rev-vdW-DF2//r²SCAN+rVV10 gives the reaction O-H* + MoO2Cl2 → O-MoO2Cl* + HCl at a full inhibitor layer of (dimethylamino)trimethylsilane (bound by SiMe3(NMe2) + H* → SiC3H9* + C2H7N; 3.3 per nm²), less one molecule per cell, on Si₀.₅Ge₀.₅(100) with OH on each dimer's Si and H on its Ge, on alternate sides of the row (simulation cell cross-section 1.22 nm²) (remark: not checked against measurements; one random arrangement of the alloy) a transition-state energy relative to the separated reactants of -0.02 eV, an activation energy E_a referenced to the adsorbed state of 0.64 eV, a shift of the transition-state energy by the inhibitor, inhibited less uninhibited surface, each at its best site of 0.17 eV, a reaction energy from the separated reactants to the adsorbed products of -0.20 eV and an energy of the separated products relative to the separated reactants of -0.12 eV. r²SCAN+rVV10 gives the reaction C6H9* + H2O → BuCCH + OH* at a full inhibitor layer of 1-hexyne (bound by BuCCH + OH* → C6H9* + H2O; 5.0 per nm²) on OH-terminated amorphous HfO₂ (6.7 OH nm⁻²) (simulation cell cross-section 1.19 nm²) (remark: one patch of a glass that a learned potential made; other bonds change too; the reference surface relaxed to a lower form) a d_TS(H–C) of the bond formed in the reaction of 1.28 Å, a d_TS(O–Hf) of the bond formed in the reaction of 2.26 Å, an O–H separation at the saddle point for the bond that breaks of 1.30 Å, a C–Hf separation at the saddle point for the bond that breaks of 2.46 Å, a lower bound on the saddle-point imaginary frequency of 581 cm-1 and a ZPE contribution to the energy of the transition state measured from the separated reactants of -0.03 eV. r²SCAN+rVV10 gives the reaction Cl* + Hf(NEtMe)4 → NEtMe* + HfCl(NEtMe)3 (Hf(NEtMe)4 = tetrakis(ethylmethylamido)hafnium) on (0001)-oriented β-Si₃N₄ surface functionalized with chlorine at 6.0 atoms/nm² and NH at 6.0 groups/nm² (simulation cell cross-section 1.50 nm²) an atoms-in-molecules (AIM) charge of the reacting Si atom at the transition state of 3.02 e, an atoms-in-molecules (AIM) charge of the reacting Cl atom at the transition state of -0.74 e, an atoms-in-molecules (AIM) charge of the reacting Hf atom at the transition state of 2.42 e and an atoms-in-molecules (AIM) charge of the reacting N atom at the transition state of -1.22 e. transition-state theory on r²SCAN+rVV10 predicts that the reaction [C6H5N]H* + HfCl4 → [C6H5N]HfCl3* + HCl at a full inhibitor layer of aniline (bound by aniline → C6H6N* + H*; 3.6 per nm²) on bare CoSi₂(111) with the surface stacking sequence Si/Co/Si (cell footprint 1.10 nm², gas pressure set to 10 Pa) (remark: not checked against measurements; from a constrained structure, not a true saddle; other bonds change too; the true top may be higher; with estimated vibrations) has a lg(r_net / s⁻¹) per site, competing pathways excluded, T = 150 °C of -14.5, a lg(r_net / s⁻¹) per site, competing pathways excluded, T = 250 °C of -11.7 and a lg(r_net / s⁻¹) per site, competing pathways excluded, T = 350 °C of -9.8. transition-state theory on r²SCAN+rVV10 gives tetrakis(dimethylamido)hafnium adsorbed on θ-TaN(0001), with a full layer of NH in the places of the next N (simulation cell cross-section 0.89 nm²) (remark: not checked against measurements; a structure isn't fully relaxed) a molecular desorption activation energy from the local Arrhenius slope at 250 °C of 0.87 eV, a log10(A_des / s⁻¹) for molecular desorption at 250 °C of 19.5, a decadic logarithm of the molecular desorption rate constant in s⁻¹ at 150 °C of 9.1, a decadic logarithm of the molecular desorption rate constant in s⁻¹ at 250 °C of 11.2 and a decadic logarithm of the molecular desorption rate constant in s⁻¹ at 350 °C of 12.5. transition-state theory on optB88-vdW//r²SCAN+rVV10 gives the reaction MoO2Cl2 → MoOCl2* + O* at a full inhibitor layer of butylphosphonic acid (bound by BuPO3H2 → PC4H10O3* + ½ H2; 5.7 per nm²) on bare (0001) face of ruthenium (cell footprint 1.57 nm², gas pressure set to 10 Pa) (remark: not checked against measurements; a higher saddle may lie on the way; an inhibitor lifts off the surface, over an unknown barrier; from a constrained structure, not a true saddle; includes a rearrangement of the surface; other bonds change too; the adsorbed precursor is ionized, so this holds only at about one per cell; the inhibitors move aside, over an unknown barrier; the reference layer relaxed to a lower form; the top may be a constrained point on the way into the layer; with estimated vibrations) a log10 of the surface reaction rate constant relative to the adsorbed state, k in s⁻¹, T = 400 °C of -2.6. transition-state theory on r²SCAN+rVV10 predicts that the reaction Mo(CO)6 → Mo(CO)5* + CO* at a full inhibitor layer of ethanol (bound by EtOH → C2H5O* + ½ H2; 6.7 per nm²), less one molecule per cell, on bare (100) face of TiN (cell footprint 1.78 nm², gas pressure set to 10 Pa) (remark: not checked against measurements; a product has no bond to the surface, and might desorb; with estimated vibrations) has a log k_b (base 10, backward reaction, s⁻¹) at 250 °C of 12.7. transition-state theory on rev-vdW-DF2//r²SCAN+rVV10 gives the reaction O-[C10H23Si]* + Hf(NMe2)4 → O-Hf(NMe2)3* + [C10H23Si]NMe2 (Hf(NMe2)4 = tetrakis(dimethylamido)hafnium) at a full inhibitor layer of (dimethylamino)dimethyl(octyl)silane (bound by SiMe2(nOct)(NMe2) + H* → SiC10H23* + C2H7N; 2.8 per nm²) on OH-terminated amorphous SiO₂ (4.1 OH nm⁻²) (cell footprint 1.45 nm², gas pressure set to 10 Pa) (remark: not checked against measurements; one patch of a glass that a learned potential made; the slab has a lower form; with estimated vibrations) a lg(r_net / s⁻¹) per site, competing pathways excluded, T = 150 °C of -32.7, a lg(r_net / s⁻¹) per site, competing pathways excluded, T = 250 °C of -27.5 and a lg(r_net / s⁻¹) per site, competing pathways excluded, T = 350 °C of -23.9. transition-state theory on rev-vdW-DF2//r²SCAN+rVV10 gives the reaction [C6H6N]* + HfCp2Me2 → Me* + [C6H6N]Hf(C5H5)2Me (HfCp2Me2 = bis(cyclopentadienyl)dimethylhafnium) at a full inhibitor layer of aniline (bound by aniline → C6H6N* + ½ H2; 5.4 per nm²) on bare Cu(111) (1.48 nm² cell, gas at 10 Pa) (remark: not checked against measurements; a higher saddle may lie on the way; a surface atom is drawn up, over an unknown barrier; an inhibitor lifts off the surface, over an unknown barrier; from a constrained structure, not a true saddle; includes a rearrangement of the surface; the top may be a constrained point on the way into the layer; with estimated vibrations) an Arrhenius activation energy of the reaction from the adsorbed state at 250 °C of 1.62 eV, a log10 of the surface reaction rate constant relative to the adsorbed state, k in s⁻¹, T = 250 °C of -3.6, a log k_b (base 10, backward reaction, s⁻¹) at 250 °C of 0.8 and a base-10 logarithm of the reactive sticking coefficient, 250 °C of -18.2. rev-vdW-DF2//r²SCAN+rVV10 predicts that the reaction HfCp(NMe2)3 → Hf(C5H5)(NMe2)2* + NMe2* (with further changes of bonds; HfCp(NMe2)3 = (cyclopentadienyl)tris(dimethylamido)hafnium) on clean NiSi(010) (Pnma setting, b the shortest axis) (simulation cell cross-section 1.13 nm²) (remark: not checked against measurements; other bonds change too; the slab has a lower form) has a reaction energy from the separated reactants to the adsorbed products of -1.78 eV. transition-state theory on optB88-vdW//r²SCAN+rVV10 predicts that the reaction Si(nPr)(OMe)3 → Si(nPr)(OMe)2* + OMe* (Si(nPr)(OMe)3 = trimethoxy(propyl)silane) on bare Co(0001) (1.47 nm² cell, gas at 10 Pa) (remark: r2SCAN+rVV10 missed its lab check on sticking probabilities; a higher saddle may lie on the way; a lower path may exist) has a log10 of the surface reaction rate constant relative to the adsorbed state, k in s⁻¹, T = 250 °C of 3.0. transition-state theory on rev-vdW-DF2//r²SCAN+rVV10 predicts that the reaction Ru(EtCp)2 → Ru(EtCp)* + EtCp* (Ru(EtCp)2 = bis(ethylcyclopentadienyl)ruthenium) on bare (111) face of iridium (cell footprint 1.02 nm², gas pressure set to 10 Pa) (remark: this method missed its lab check on sticking probabilities; a higher saddle may lie on the way; crowded by its periodic images; the adsorbed molecule has a nearly broken bond) has an Arrhenius activation energy of the reaction from the adsorbed state at 250 °C of 0.54 eV and a log10 of the surface reaction rate constant relative to the adsorbed state, k in s⁻¹, T = 250 °C of 8.6. r²SCAN+rVV10 gives the reaction [C6H5N]H* + HfCl4 → [C6H5N]HfCl3* + HCl at a full inhibitor layer of aniline (bound by aniline → C6H6N* + ½ H2; 2.4 per nm²) on bare Ta(110) (1.23 nm² cell) an atoms-in-molecules (AIM) charge of the reacting N atom at the transition state of -1.39 e, an atoms-in-molecules (AIM) charge of the reacting H atom at the transition state of 0.34 e, an atoms-in-molecules (AIM) charge of the reacting Hf atom at the transition state of 2.39 e and an atoms-in-molecules (AIM) charge of the reacting Cl atom at the transition state of -0.41 e. optB88-vdW//r²SCAN+rVV10 predicts that the reaction TaCl5 → TaCl4* + Cl* at a full inhibitor layer of butanethiol (bound by BuSH → C4H9S* + ½ H2; 6.1 per nm²) on bare W(110) (1.48 nm² cell) (remark: not checked against measurements; the inhibitors move aside, over an unknown barrier) has a reaction energy from the separated reactants to the adsorbed products of 2.06 eV. HSE06-D3(BJ)//r²SCAN+rVV10 gives the reaction Ru(EtCp)2 → Ru(EtCp)* + EtCp* (Ru(EtCp)2 = bis(ethylcyclopentadienyl)ruthenium) on hydroxylated wurtzite ZnO(0001), with 5.6 bridging OH per nm² (1.08 nm² cell) (remark: not checked against measurements; the polar slab has an unscreened field) a reaction energy from the separated reactants to the adsorbed products of -0.83 eV. transition-state theory on HSE06-D3(BJ)//r²SCAN+rVV10 gives H2 adsorbed on amorphous Al₂O₃ surface with 7.2 OH per nm², after dissociative adsorption Ru(chd)(CO)₃ → Ru(chd)(CO)₂* + CO (simulation cell cross-section 1.11 nm²) (remark: not checked against measurements; one patch of a glass that a learned potential made; the slab has a lower form) a molecular desorption activation energy from the local Arrhenius slope at 250 °C of 0.03 eV, a decadic logarithm of the molecular desorption rate constant in s⁻¹ at 150 °C of 12.9, a decadic logarithm of the molecular desorption rate constant in s⁻¹ at 250 °C of 12.9, a decadic logarithm of the molecular desorption rate constant in s⁻¹ at 350 °C of 13.0 and a decadic logarithm of the molecular desorption rate constant in s⁻¹ at 450 °C of 13.0.